First-principles data

Compound	Case	Theory	Remark	Result
amorphous InGaZnO_x (In/Ga/Zn molar ratio 3/1/2)	O atom (bonded to 3 In and 1 Zn; 3.77 Å from the defect) at interstitial H (charge -1; as H on metal; nearest metals Zn at 1.8 Å, In at 1.9 Å, Zn at 2.5 Å, In at 2.7 Å and Ga at 3.3 Å)	DFT (r2SCAN)	such values missed their lab check; a learned potential made the glass; usually not the lowest form at this charge; includes a lasting rearrangement of the glass	C_Q(¹⁷O) 2.46 MHz; η_Q 0.24
amorphous Ga-Zn oxide (Ga:Zn = 2:1)	O atom (bonded to 3 Ga; 2.65 Å from the defect) at an O vacancy holding one H (charge -1; as H on metal; the missing O was bonded to 3 Ga; nearest metals Ga at 1.9 Å, Ga at 1.9 Å, Ga at 2.3 Å, Zn at 3.2 Å and Ga at 3.3 Å)	DFT (r2SCAN)	such values missed their lab check; a learned potential made the glass; metals trap two of the electrons, and in HSE06 such forms are almost never as stable as charge +1	C_Q(¹⁷O) 6.05 MHz; η_Q 0.13
low-density amorphous InGaZnO4 (4.75 g/cm³)	O atom (neighbours Ga at 1.84 Å (which has 4 O), Zn at 1.88 Å (3 O), Ga at 1.98 Å (3 O); 3.1 Å from the defect) at an O vacancy (charge 0; the missing O was bonded to 1 Ga and 2 Zn; nearest metals Ga at 1.5 Å, Zn at 1.7 Å, Zn at 2.8 Å, In at 3.1 Å and Ga at 3.6 Å)	DFT (r2SCAN)	such values missed their lab check; a learned potential made the glass	C_Q(¹⁷O) 5.19 MHz; η_Q 0.35
amorphous InGaZnO_x (In/Ga/Zn molar ratio 1/1/4)	O atom (neighbours Zn at 1.88 Å (which has 3 O), Zn at 2.11 Å (4 O), In at 2.15 Å (6 O), In at 2.21 Å (6 O); 2.75 Å from the defect) at an O vacancy holding one H (charge +1; as H on metal; the missing O was bonded to 1 Ga and 2 Zn; nearest metals Zn at 1.9 Å, Ga at 1.9 Å, Zn at 2.3 Å, Zn at 3.5 Å and In at 3.6 Å)	DFT (r2SCAN)	such values missed their lab check; a learned potential made the glass	C_Q(¹⁷O) -1.82 MHz; η_Q 0.79
In-Zn-O in the amorphous phase (In:Zn at. ratio 1:1)	O atom (neighbours Zn at 1.97 Å (which has 3 O), In at 2.24 Å (5 O), In at 2.28 Å (6 O), In at 2.31 Å (5 O); 2.75 Å from the defect) at an O vacancy holding one H (charge +1; as H on metal; the missing O was bonded to 2 In and 1 Zn; nearest metals Zn at 1.9 Å, In at 1.9 Å, In at 2.1 Å, Zn at 3.4 Å and Zn at 3.5 Å)	DFT (r2SCAN)	such values missed their lab check; a learned potential made the glass	C_Q(¹⁷O) 4.65 MHz; η_Q 0.32
amorphous In-Ga-Zn oxide (In:Ga:Zn = 5:1:6)	O atom (bonded to 2 In and 1 Zn at 1.98 to 2.08 Å), defect-free, quenched sample 3	r2SCAN with semicore states	such values missed their lab check; a learned potential made the glass	C_Q(¹⁷O) 5.11 MHz
amorphous In-Ga-Zn oxide (In:Ga:Zn = 1:3:2)	O atom (bonded to 1 Ga and 2 Zn at 1.81 to 1.92 Å), defect-free, quenched sample 5	DFT (r2SCAN)	such values missed their lab check; a learned potential made the glass	C_Q(¹⁷O) 3.77 MHz; η_Q 0.68
amorphous In-Ga-Zn oxide (In:Ga:Zn = 1:4:1)	O atom (bonded to 1 In, 2 Ga and 1 Zn at 1.89 to 2.43 Å), defect-free, quenched sample 2	r2SCAN with semicore states	such values missed their lab check; a learned potential made the glass	C_Q(¹⁷O) 5.15 MHz